compound & space group & case & functional & a-axis lattice constant [Å] & unit-cell edge length b [Å] & cell parameter along the c axis [Å] & average distance from the impurity site to the 4 nearest atoms [Å] & per-atom volume change ΔV/V_0 [%] \\
\hline
Cd2Zn2S3Te & Pm & gallium on the zinc site (Ga_Zn) (next to 3 S and 1 Te), 1 in 8 & r²SCAN & 6.716 & 4.162 & 7.104 & 2.561 & 1.106 \\